First-principles data

## triclinic Ti2PoO6 (space group P-1)
HSE06 results
energy of formation: -2.46 eV per atom

## orthorhombic Zn3Al2As4 (space group Amm2)
HSE06 results
energy of formation: -0.30 eV per atom

## hexagonal CaGa2AlON3 (space group P63mc)
r2SCAN results
energy of formation: -1.47 eV per atom

## orthorhombic Sc3Pd (space group Cmcm)
r2SCAN results
energy of formation: -0.46 eV per atom

## orthorhombic Zr2ZnIn3 (space group Cmmm)
r2SCAN results
energy of formation: -0.40 eV per atom

## monoclinic Y2Zr2N3 (space group C2/m)
r2SCAN results
energy of formation: -1.67 eV per atom

## Sr3Mg4Zn2N6 (space group C2/m)
r2SCAN results
energy of formation: -0.73 eV per atom

## orthorhombic PdPt2Se3 (space group Pccm)
HSE06 results
energy of formation: -0.40 eV per atom

## rhombohedral Cu3VSeS3 (space group R3m)
r²SCAN+rVV10 results
energy of formation: -0.66 eV per atom

## rhombohedral CdInPS (space group R3m)
r2SCAN results
energy of formation: -0.58 eV per atom

## tetragonal ordered Be2PdSe2.5S0.5 (space group P-4m2)
r2SCAN results
energy of formation: -0.77 eV per atom

## TiNi3H (space group Pm-3m)
r2SCAN results
energy of formation: -0.22 eV per atom

## YThGeAs (space group R3m)
r²SCAN+rVV10 results
energy of formation: -1.33 eV per atom

## monoclinic Ge5P12Se5 (space group Pm)
vdW-DF-cx results
energy of formation: -0.10 eV per atom

## Cd3Se4 (space group P-421m)
r²SCAN+D4 results
energy of formation: -0.57 eV per atom

## tetragonal Mg3Cu2H (space group I4/mmm)
r2SCAN results
energy of formation: -0.04 eV per atom

## hexagonal copper(I) sulfide (space group P63/mmc)
HSE06+D3 results
energy of formation: -0.13 eV per atom
experiment: formation enthalpy = -19 kcal/mol (II, 298 K)

## tetragonal ScGeSb (space group P4/nmm)
r²SCAN+rVV10 results
energy of formation: -0.57 eV per atom

## orthorhombic CdGa2GeAs4 (space group Pmn21)
r²SCAN+rVV10 results
energy of formation: -0.27 eV per atom

## orthorhombic DyScS3 (space group Pnma)
r²SCANh results
energy of formation: -2.35 eV per atom

## monoclinic ordered Ga1.5Al1.5O4 (space group Cm)
r2SCAN results
energy of formation: -2.61 eV per atom

## monoclinic La2FeRhO6 (space group P21/c)
r2SCAN results
energy of formation: -2.61 eV per atom

## tetragonal Ga2GeS (space group I-42d)
r²SCANh results
energy of formation: -0.39 eV per atom

## La3ZnN2 (space group P63/mmc)
r2SCAN results
energy of formation: -1.04 eV per atom